Task: estimate the r2SCAN result for ordered HgS$_{0.5}$Te$_{0.5}$ [P$\bar{4}$m2, no. 115] (+3% biaxial strain parallel to (001), zero out-of-plane strain).
Answer: energy relative to the unstrained cell 16.18 meV/atom and mean in-plane stress, positive in tension 2.637 GPa

Q: What does PET-OMat-S (machine-learned potential) give for KRbLaYTe$_4$ [P2/m, no. 10] (+1.6% biaxial strain parallel to (001))?
A: The energy relative to the unstrained cell is 3.027 meV/atom and the mean in-plane stress, positive in tension is 0.762 GPa.

Task: estimate the r2SCAN result for MgCN$_2$ (magnesium cyanamide) [R$\bar{3}$m, no. 166] (-0.8% [11$\bar{2}$0] uniaxial strain).
Answer: energy relative to the unstrained cell 0.384 meV/atom and uniaxial stress, positive in tension -1.083 GPa

Task: estimate the PBEsol result for PtNiCuAl$_3$ intermetallic [P3m1, no. 156] (uniaxially strained by +2.4% along [1$\bar{1}$00], zero transverse strain) (remark: doubtful).
Answer: energy relative to the unstrained cell 5.862 meV/atom

Q: What does LDA give for sodium thallium niobium oxide (Na$_2$TlNbO$_4$) [I$\bar{4}$2m, no. 121] (-3% biaxial strain parallel to (001), zero out-of-plane strain)?
A: The energy relative to the unstrained cell is 14.30 meV/atom and the mean in-plane stress, positive in tension is -5.366 GPa.

Task: estimate the r2SCAN result for hcp Cd [P63/mmc] (-2.25% uniaxial strain along [11-20]) (remark: doubtful: the k-mesh, or the interpolation on it, may be too coarse).
Answer: energy relative to the unstrained cell -1.172 meV/atom and uniaxial stress, positive in tension -0.994 GPa

Task: estimate the MACE-MPA-0 (machine-learned potential) result for lanthanum iron carbide (LaFe$_2$C$_2$) [I4/mmm, no. 139] (+3% biaxial strain parallel to (001)).
Answer: energy relative to the unstrained cell 15.07 meV/atom and mean in-plane stress, positive in tension 6.818 GPa

Q: What does SG4 give for lithium strontium phosphide (LiSrP) [P$\bar{6}$m2, no. 187] (+1.2% biaxial strain parallel to (11$\bar{2}$0))?
A: The energy relative to the unstrained cell is 1.860 meV/atom and the mean in-plane stress, positive in tension is 1.218 GPa.

Q: What does r2SCAN give for rubidium palladium mercury chloride (Rb$_2$PdHg$_2$Cl$_8$) [C2/m, no. 12] (strained +1.5% in shear between [010] and [001])?
A: The energy relative to the unstrained cell is 0.079 meV/atom and the shear stress is 0.058 GPa.

Q: What does SCC-DFTB (tight binding) give for C [Fd-3m] (+2.4% uniaxial strain along [111])?
A: The energy relative to the unstrained cell is 12.94 meV/atom and the uniaxial stress, positive in tension is 29.64 GPa.

Q: What does MACE-MPA-0 (machine-learned potential) give for Cs2AgBiCl6 double perovskite [Fm-3m] (-2.4% biaxial strain in the (001) plane)?
A: The energy relative to the unstrained cell is 4.408 meV/atom and the mean in-plane stress, positive in tension is -1.003 GPa.

Q: What does r2SCAN+D3(BJ) give for AlInSi$_2$S$_6$ [Cm, no. 8] (+2.4% [100] uniaxial strain)?
A: The energy relative to the unstrained cell is 1.451 meV/atom and the uniaxial stress, positive in tension is 0.868 GPa.

Q: What does LAK give for PbB$_2$SnO$_6$ [R$\bar{3}$, no. 148] (+2% [0001] uniaxial strain)?
A: The energy relative to the unstrained cell is 0.937 meV/atom and the uniaxial stress, positive in tension is 1.532 GPa.

Task: estimate the PBEsol result for ordered Mg$_{0.5}$Hg$_{0.5}$Se [P$\bar{4}$m2, no. 115] (+3.6% biaxial strain parallel to (001), zero out-of-plane strain).
Answer: energy relative to the unstrained cell 21.82 meV/atom and mean in-plane stress, positive in tension 3.301 GPa

Q: What does r2SCAN+D3(BJ)-ATM give for SnC (tin carbide) [P4$_2$/mnm, no. 136] (+0.5% [001] uniaxial strain)?
A: The energy relative to the unstrained cell is 0.331 meV/atom and the uniaxial stress, positive in tension is 1.268 GPa.

Task: estimate the MS-B86bl result for t-zirconia (+2% [001] uniaxial strain).
Answer: energy relative to the unstrained cell 2.803 meV/atom and uniaxial stress, positive in tension 4.253 GPa